DFT results

rhodium copper gallium boride (Rh₅Cu₂GaB₂) (space group P4/mbm, #127) by DFT (r2SCAN) → intensity reflection coefficient at 450 nm 50 %, intensity reflection coefficient at 550 nm 51 %, intensity reflection coefficient at 633 nm 51 %, intensity reflection coefficient at 650 nm 52 %
LaY2C6 (space group C2/m) by DFT (r2SCAN) → intensity reflection coefficient at 450 nm 39 %, intensity reflection coefficient at 550 nm 81 %, intensity reflection coefficient at 633 nm 89 %, intensity reflection coefficient at 650 nm 90 %
intermetallic NbPdAl (space group I4mm, #107) by DFT (r2SCAN) → intensity reflection coefficient at 450 nm 49 %, intensity reflection coefficient at 550 nm 53 %, intensity reflection coefficient at 633 nm 54 %, intensity reflection coefficient at 650 nm 55 %
PdSnSe2 (space group Pmn21) by DFT (r2SCAN) → intensity reflection coefficient at 450 nm 52 %, intensity reflection coefficient at 550 nm 48 %, intensity reflection coefficient at 633 nm 49 %, intensity reflection coefficient at 650 nm 49 %
intermetallic CaAg₄Au (space group F-43m, #216) by DFT (r2SCAN) → intensity reflection coefficient at 450 nm 57 %, intensity reflection coefficient at 550 nm 67 %, intensity reflection coefficient at 633 nm 74 %, intensity reflection coefficient at 650 nm 75 %
intermetallic Mg₂VRh₃ (space group P4/mmm, #123) by DFT (r2SCAN) → intensity reflection coefficient at 450 nm 54 %, intensity reflection coefficient at 550 nm 55 %, intensity reflection coefficient at 633 nm 58 %, intensity reflection coefficient at 650 nm 58 %
LaIrPtIn5 (space group Imm2) by DFT (r2SCAN) → intensity reflection coefficient at 450 nm 53 %, intensity reflection coefficient at 550 nm 55 %, intensity reflection coefficient at 633 nm 57 %, intensity reflection coefficient at 650 nm 57 %
intermetallic Zr₂TaIr₃ (space group Immm, #71) by DFT (r2SCAN) → intensity reflection coefficient at 450 nm 51 %, intensity reflection coefficient at 550 nm 49 %, intensity reflection coefficient at 633 nm 51 %, intensity reflection coefficient at 650 nm 51 %
strontium lanthanum aluminum oxide (SrLa₂AlO) (space group P4/mmm, #123) by r2SCAN+rVV10 → intensity reflection coefficient at 450 nm 52 %, intensity reflection coefficient at 550 nm 55 %, intensity reflection coefficient at 633 nm 59 %, intensity reflection coefficient at 650 nm 59 %
Cu₂GeInTe₄ (space group I-42m, #121) by r2SCAN+rVV10 → intensity reflection coefficient at 450 nm 36 %, intensity reflection coefficient at 550 nm 32 %, intensity reflection coefficient at 633 nm 33 %, intensity reflection coefficient at 650 nm 32 %
zirconium lead antimonide (Zr₅Pb₃Sb) (space group P6₃/mcm, #193) by DFT (r2SCAN) → intensity reflection coefficient at 450 nm 47 %, intensity reflection coefficient at 550 nm 43 %, intensity reflection coefficient at 633 nm 50 %, intensity reflection coefficient at 650 nm 52 %
Cd₂In₂IrLi₂Pt (space group P-4m2, #115) by DFT (r2SCAN) → intensity reflection coefficient at 450 nm 41 %, intensity reflection coefficient at 550 nm 51 %, intensity reflection coefficient at 633 nm 66 %, intensity reflection coefficient at 650 nm 69 %
intermetallic ZrPt₂Cu₂ (space group C2/m, #12) by DFT (r2SCAN) → intensity reflection coefficient at 450 nm 52 %, intensity reflection coefficient at 550 nm 53 %, intensity reflection coefficient at 633 nm 52 %, intensity reflection coefficient at 650 nm 52 %
Na2PdIn8 (space group P4/mmm) by DFT (r2SCAN) → intensity reflection coefficient at 450 nm 84 %, intensity reflection coefficient at 550 nm 83 %, intensity reflection coefficient at 633 nm 82 %, intensity reflection coefficient at 650 nm 82 %
intermetallic Ca₂Pt₇Al₁₂ (space group P-6, #174) by DFT (r2SCAN) → intensity reflection coefficient at 450 nm 48 %, intensity reflection coefficient at 550 nm 55 %, intensity reflection coefficient at 633 nm 60 %, intensity reflection coefficient at 650 nm 60 %
intermetallic YPd₉Al₂ (space group P4/mmm, #123) by DFT (r2SCAN) → intensity reflection coefficient at 450 nm 59 %, intensity reflection coefficient at 550 nm 57 %, intensity reflection coefficient at 633 nm 56 %, intensity reflection coefficient at 650 nm 56 %
AgZn3Al2 (space group Pmc21) by DFT (r2SCAN) → intensity reflection coefficient at 450 nm 84 %, intensity reflection coefficient at 550 nm 84 %, intensity reflection coefficient at 633 nm 83 %, intensity reflection coefficient at 650 nm 82 %
Ag2BiSbTe4 (space group P2/m) by r2SCAN+rVV10 → intensity reflection coefficient at 450 nm 77 %, intensity reflection coefficient at 550 nm 75 %, intensity reflection coefficient at 633 nm 71 %, intensity reflection coefficient at 650 nm 70 %
intermetallic Sc₅CdZn₄ (space group P4/mmm, #123) by DFT (r2SCAN) → intensity reflection coefficient at 450 nm 46 %, intensity reflection coefficient at 550 nm 49 %, intensity reflection coefficient at 633 nm 50 %, intensity reflection coefficient at 650 nm 50 %
iridium tantalum sulfide (Ir₂Ta₉S₆) (space group P-62m, #189) by DFT (r2SCAN) → intensity reflection coefficient at 450 nm 46 %, intensity reflection coefficient at 550 nm 49 %, intensity reflection coefficient at 633 nm 52 %, intensity reflection coefficient at 650 nm 52 %
strontium palladium phosphide (SrPdP) (space group I4₁md, #109) by DFT (r2SCAN) → intensity reflection coefficient at 450 nm 34 %, intensity reflection coefficient at 550 nm 46 %, intensity reflection coefficient at 633 nm 43 %, intensity reflection coefficient at 650 nm 42 %
intermetallic Ca₂LaRu (space group Cmcm, #63) by r2SCAN+rVV10 → intensity reflection coefficient at 450 nm 48 %, intensity reflection coefficient at 550 nm 54 %, intensity reflection coefficient at 633 nm 53 %, intensity reflection coefficient at 650 nm 54 %
hafnium indium aluminum carbide (Hf₄InAlC₂) (space group P-3m1, #164) by DFT (r2SCAN) → intensity reflection coefficient at 450 nm 45 %, intensity reflection coefficient at 550 nm 45 %, intensity reflection coefficient at 633 nm 51 %, intensity reflection coefficient at 650 nm 51 %
intermetallic La₃Au₂In₃ (space group P-62m, #189) by DFT (r2SCAN) → intensity reflection coefficient at 450 nm 46 %, intensity reflection coefficient at 550 nm 56 %, intensity reflection coefficient at 633 nm 62 %, intensity reflection coefficient at 650 nm 62 %
intermetallic SrYAg₂ (space group P4/mmm, #123) by DFT (r2SCAN) → intensity reflection coefficient at 450 nm 40 %, intensity reflection coefficient at 550 nm 36 %, intensity reflection coefficient at 633 nm 40 %, intensity reflection coefficient at 650 nm 45 %
intermetallic Ni₃PdGa₃Al (space group R3, #146) by DFT (r2SCAN) → intensity reflection coefficient at 450 nm 50 %, intensity reflection coefficient at 550 nm 54 %, intensity reflection coefficient at 633 nm 52 %, intensity reflection coefficient at 650 nm 52 %
intermetallic V₂MoRu (space group Fm-3m, #225) by DFT (r2SCAN) → intensity reflection coefficient at 450 nm 63 %, intensity reflection coefficient at 550 nm 63 %, intensity reflection coefficient at 633 nm 61 %, intensity reflection coefficient at 650 nm 60 %
intermetallic LaPd₃Ga₉ (space group C2/m, #12) by DFT (r2SCAN) → intensity reflection coefficient at 450 nm 63 %, intensity reflection coefficient at 550 nm 66 %, intensity reflection coefficient at 633 nm 68 %, intensity reflection coefficient at 650 nm 68 %
Cu4Sn2S5 (space group R-3m) by DFT (r2SCAN) → intensity reflection coefficient at 450 nm 44 %, intensity reflection coefficient at 550 nm 41 %, intensity reflection coefficient at 633 nm 33 %, intensity reflection coefficient at 650 nm 32 %
intermetallic CaIrAuGa₂ (space group P4/nmm, #129) by DFT (r2SCAN) → intensity reflection coefficient at 450 nm 63 %, intensity reflection coefficient at 550 nm 62 %, intensity reflection coefficient at 633 nm 64 %, intensity reflection coefficient at 650 nm 65 %
Ce3Tl (space group Pm-3m) by DFT (r2SCAN) → intensity reflection coefficient at 450 nm 55 %, intensity reflection coefficient at 550 nm 61 %, intensity reflection coefficient at 633 nm 64 %, intensity reflection coefficient at 650 nm 64 %
intermetallic Ru₂GaAl (space group Fm-3m, #225) by DFT (r2SCAN) → intensity reflection coefficient at 450 nm 39 %, intensity reflection coefficient at 550 nm 23 %, intensity reflection coefficient at 633 nm 47 %, intensity reflection coefficient at 650 nm 57 %